Within r²SCAN, KZn₂BO₃F₂ in R32 is found to have a net spin moment of 0.00 μB/atom.

Within the Boltzmann equation for a metal (r2SCAN, scaled by Ziman's formula, with PBEsol's spin-orbit correction), intermetallic Ta₃Zn in Fm3̄m is found to have a phonon contribution to the resistivity at 77 K from Ziman's formula with the r2SCAN functional and any spin-orbit coupling (SOC) correction of 12.95 uOhm cm.

In the lab, SnO2 (P42/mnm) shows a cohesive energy of 330 kcal/mol (atomization energy per formula unit). In the lab, SnO2 (tetragonal, P42/mnm) shows a density of 6950 kg/m³, or 6.95 g/cm³ (293 K). Within r²SCAN, SnO2 in P3121 is found to have a mass density of 5.00 g/cc, a ΔE vs. competing phases of 421 meV atom⁻¹ and a crystal binding energy relative to isolated atoms of 4.43 eV atom⁻¹.

Ba₂CuO₃ (barium copper oxide) in Immm was studied in r2SCAN+rVV10, where its heat of formation equals -2.25 eV atom⁻¹.